Calculated properties

| compound | space group | case | theory | remark | result |
|---|---|---|---|---|---|
| (2×2)-O/Ru(0001) (0.25 ML, hcp hollow) | - | surface Ru atom (bonded to 9 Ru, and to O of the adsorbate; 1.2 Å below the adsorbate-free surface's top heavy atom) beside intact adsorbed benzaldehyde, coverage 0.99 per nm² | r²SCAN ΔSCF on r²SCAN+rVV10 geometries | its lab check passed, but had no case like this; a bond of the surface opens | Ru 3d5/2 XPS peak position on a Fermi-referenced binding-energy scale calibrated with one measured line 279.91 eV; XPS chemical shift of Ru 3d5/2 from the substrate component -0.08 eV; Ru 3d5/2 XPS shift due to initial-state effects, measured from the substrate's own peak -0.03 eV; screening component of the substrate-referenced ruthenium 3d5/2 binding-energy shift -0.05 eV |
| gas-phase dissociative electron attachment e⁻ + SeH(SMe) → Se(SMe) + H⁻ | - | - | PBE0-D3(BJ)//ωB97X-D3(BJ) | not checked against measurements | thermochemical threshold E_th(0 K) 2.07 eV |
| 4H-carborundum | - | point defect Mn_Si, 4H polytype, charge +1, spin 1, on the hexagonal site of Si, about C3v symmetry, nucleus: Si with 4 C at 1.88 to 1.90 Å, 3.1 Å from the atom with the most spin, mean of 9 alike | HSE06 hybrid DFT | may be spin-contaminated; the isotropic part lacks core polarization | isotropic hyperfine constant a(²⁹Si) -14.5 MHz; A_dip(²⁹Si) (A∥ = A_iso + 2A_dip) -1.10 MHz |
| cadmium(II) sulfide | P63mc | growth-type intrinsic stacking fault (I1) on (0001), under 3% tensile strain along the plane's normal, counting the work against that constant stress | LDA on r²SCAN geometries | - | change in electron potential energy across the fault in the direction of the cation face -0.023 eV |
| In-Ga-Zn oxide (amorphous, 5:1:6 metal atomic ratio) | - | O atom (bonded to 1 In and 3 Zn; 3.46 Å from the defect) at an O vacancy holding two H (charge 0; as two H on metals; the missing O was bonded to 2 In and 1 Ga; nearest metals Ga at 1.8 Å, In at 2.1 Å, Zn at 3.0 Å, In at 3.2 Å and Zn at 3.4 Å) | r2SCAN meta-GGA | not checked against measurements; a learned potential made the glass; includes a lasting rearrangement of the glass; with the core hole its sign may differ | ΔE_B(O 1s, initial state) with respect to the pristine-film O average -0.15 eV; initial-state O 1s core-level binding energy shift relative to the same atom in the defect-free structure -0.13 eV |
| monoclinic HfO2 | P21/c | La on Hf's site, charge +2, spin 3/2, about C1 symmetry, nucleus: O with 3 Hf at 2.09 to 2.24 Å and 1 O at 2.31 Å, 5.25 Å from the atom with the most spin | HSE06 hybrid DFT | a lower, rearranged state exists | ¹⁷O principal hyperfine coupling constant (smallest in magnitude) 3.83 MHz; principal component of A(¹⁷O) with the second-largest magnitude 4.30 MHz; oxygen-17 hyperfine interaction tensor eigenvalue farthest from zero -62.1 MHz; core-polarization contribution to the ¹⁷O isotropic hyperfine coupling constant 18.9 MHz |
| balanced reaction MoO2I2(g) + 2 SiH4(g) ⟶ Mo(s) + 2 HI(g) + 3 H2(g) + 2 SiO(g) | - | - | ωB97M-V with measured sublimation enthalpies | this method missed its lab check | 298 K reaction enthalpy 1.31 eV |
| zinc blende Al0.75Sc0.25N with Ge on 6.25% of the cation sites and compensating vacancies on 2.08% of the cation sites | - | stress-free, one quasi-random Al32Sc12Ge3N48 cell | DFT-LDA | not checked against measurements | lattice constant a 4.468 Å |
| Hf_Mo with an adjacent Te vacancy in freestanding single-layer 2H-MoTe2 | - | - | r²SCAN+rVV10 | - | lowest-energy charge state for a mid-gap Fermi level -1 e |
| Pd at the coincidence heterointerface of Cu(111) on Si-terminated 3C-SiC(111) | - | one solute atom per 0.72 nm², matched at 13:9 surface cells, rotated by 13.9°, SiC strained by -1.4% and -1.4% | GGA-PBEsol | not checked against measurements; an idealized interface, with no sites tried inside the SiC | minimum segregation energy over all sites, relative to a substitutional site in bulk Cu (negative if bound) -0.23 eV |
| In-Ga-Zn oxide (amorphous, 1:4:1 metal atomic ratio) | - | Ga atom (bonded to 4 O; 2.88 Å from the defect) at an O vacancy holding one H (charge +1; as H on metal; the missing O was bonded to 1 In and 2 Ga; nearest metals Ga at 1.9 Å, In at 2.5 Å, Ga at 2.9 Å, Ga at 2.9 Å and Ga at 3.3 Å) | LAK on r²SCAN geometries | such values missed their lab check; a learned potential made the glass | C_Q (e²qQ/h) of ⁷¹Ga -11.5 MHz |
| InPdLi2 | F-43m | r2SCAN structure | r²SCAN + spin-orbit coupling + Boltzmann transport with a constant relaxation time | the same calculation in r2SCAN missed its lab check on Hall coefficients for a constant mean free path; the mean Hall coefficient's sign depends on the scattering that is assumed | low-field ordinary Hall constant at 295 K (positive if hole-like) 0.607 ×10⁻¹⁰ m³/C |